{"formula": "bare W(110) versus amorphous Si3N4 with 4.3 NH2 and 4.3 NH per nm²", "case": "initial uptake of HfCl4 after the inhibitor trimethylamine (100 Pa; a layer with a one-molecule gap in each cell wherever it stays), precursor at 10 Pa", "xc": "transition-state theory on r2SCAN+rVV10 (no better than guessing on published processes)", "remark": "this method missed its lab check on sticking probabilities; first steps on ideal surfaces, not a film's selectivity; one patch of a glass that a learned potential made; the slab has a lower form; this approach missed its lab check on selectivity; uptake on Si3N4 may be too high; uptake on W(110) is rough", "base-10 logarithm of the uptake rate on W(110) relative to Si3N4 at 150 °C": 0.0}